First-principles data

| Compound | Space group | Method | Average volume per atom [Å³ per atom] |
|---|---|---|---|
| Ta4B3C | Cmcm | PBE | 11.4 |